r2SCAN gives BaGa2GeS6 (P1, triclinic) a G-modulus of 18 GPa and a Young's modulus of 47 GPa.
r2SCAN+rVV10 gives Sc3Te (Cmcm) a G-modulus of 42 GPa and a Young's modulus of 105 GPa.
r2SCAN predicts that Ag2GaAlO4 (P2/c) has a G-modulus of 56 GPa and a Young's modulus of 150 GPa.
r2SCAN gives Al5Cu3Sr (Cmcm, orthorhombic) a G-modulus of 48 GPa and a Young's modulus of 120 GPa.